Calculated properties

MgAg$_2$GeTe$_4$ in #40 was studied in PET-OMAD-S (machine-learned potential), where its bulk modulus B$_0$ equals 42 GPa.
Sr$_2$VO$_3$ in #12 was studied in HISS, where its calculated band gap equals 3.59 eV.
Pd$_4$CdO$_8$ in #166 was studied in r²SCAN, where its D(E) averaged from about 0.4 eV below to about 0.4 eV above E$_F$ equals 0.623 states/eV per atom.
CsSnF$_3$ in #161 was studied in PBEsol, where its reciprocal of the direction-averaged inverse hole effective mass equals 1.126 m_e.
Within r²SCAN, La$_2$NiCuSi$_4$ in #38 is found to have a cell volume per atom of 18.3 Å^3/atom.
Within SevenNet-0 (machine-learned potential), Mg$_4$ZrAg$_5$ in #123 ((110) plane strained biaxially by -0.5%) is found to have a cell volume per atom of 18.9 Å^3/atom.
Within r²SCAN, ZrVPt$_2$Se$_8$ in #10 (remark: doubtful: it includes the strain energy of another functional's geometry) is found to have a ΔH$_f$ of -0.74 eV/atom.
Sr$_4$Al$_5$Zn in #38 was studied in SevenNet-0 (machine-learned potential) (remark: doubtful: it relaxed to a cell whose proportions differ from the given one's by over 8%), where its Voigt–Reuss–Hill shear modulus equals 11.32 GPa, its E$_{Hill}$ equals 30.38 GPa, its VRH Poisson's ratio equals 0.343, its longitudinal sound speed in the polycrystalline material equals 3.964 km/s, its S-wave velocity of the polycrystalline material equals 1.940 km/s and its Debye temperature from elastic constants equals 207.8 K.